{"formula": "Si(001)-(2×1):H surface (termination intact outside the sites involved)", "case": "band of the symmetric Si-H stretch of SiH3 bonded to Ge (one mode per cell) at the reacting site after the step SiH3CH3(g) → SiH3* + CH3* (at the two atoms of one dimer (bare Ge and bare Ge)), 2.4 nm² per periodic cell", "xc": "DFT (PBEsol)", "remark": "the product may have lower forms", "bond length averaged over the stretching bonds [Å]": 1.499}
{"formula": "amorphous SiO2 with 4.1 OH/nm²", "case": "band of the symmetric Si-C stretch of CH3 bonded to Si (mixed with the motion of the slab's own bonds; one mode per cell) at the reacting site after the step O-H* + SiMe3(NMe2) → O-SiMe2(NMe2)* + CH4, 1.5 nm² per periodic cell", "xc": "DFT (PBEsol)", "remark": "one small patch, and a learned potential made the glass; the product may have lower forms", "bond length averaged over the stretching bonds [Å]": 1.857}